Simulation summary

Crystal  Space group  System  Theory  Remark  Result
α-titanium  P63/mmc  -  LDA  doubtful: the average over energy may be far from the value at the Fermi level itself, and can even change the other way  average DOS within approximately ±0.4 eV of the Fermi level 1.304 states/eV per atom
Ni9Pb2Ge  P-3m1  -  r²SCAN  -  ΔEf 0.06 eV/atom
trigonal InAlPSb  P3m1  neutral antisite Sb on the P sublattice (SbP), 36-atom cell, μi = μi(pure element)  r²SCAN  -  formation energy E_f 0.20 eV
L12 TaRh3  -  Sn-on-Rh substitution (SnRh), 1 of 24 replaced  r2SCAN+rVV10  -  average DOS within approximately ±0.4 eV of the Fermi level 0.517 states/eV per atom
(100) tetragonal V5Ru2Fe surface  I4/mmm  6.2-Å-thick slab  PBEsol  -  specific surface energy 3.08 J m⁻²
(11-20) rhombohedral Mg2Zn3S3Te2 surface  R3m  6.1-Å-thick slab  HSEsol  -  computed smallest direct gap 3.088 eV
monoclinic Co2Ni3  C2/m  -  HSE06  doubtful: the cell isn't fully relaxed  ΔEf -0.11 eV/atom
AgRh5Se8  F-43m  Te substituting for Se (next to 4 Rh), 12.5% Te  vdW-DF3-opt2  -  average DOS within approximately ±0.4 eV of the Fermi level 0.536 states/eV per atom